Calculated properties

wurtzite gallium(III) nitride (P6$_3$mc, hexagonal), vacancy-Ge pair (VGa–GeGa), charge +1, spin 3/2, about C1 symmetry, nucleus: Ga with 4 N at 1.92 to 1.97 Å, 4.77 Å from the atom with the most spin / DD-PBE0 on HSE06 geometries (remark: the ground state is unsure) / ⁶⁹Ga quadrupolar coupling constant C$_Q$ -13.3 MHz / Voronoi atomic spin population ρ -0.005 electrons
β-gallium(III) oxide (C2/m, monoclinic), O-O pair (O$_{\mathrm{i}}$–O$_{\mathrm{i}}$), charge -1, spin 1/2, about Ci symmetry, nucleus: Ga with 5 O at 1.84 to 1.98 Å, 1.97 Å from the atom with the most spin, mean of 2 alike / hybrid DFT (HSE06) (remark: this charge is never the stable one; the sign means little, as η is near 1) / ⁶⁹Ga quadrupolar coupling constant C$_Q$ 22.8 MHz / asymmetry of the EFG tensor 0.95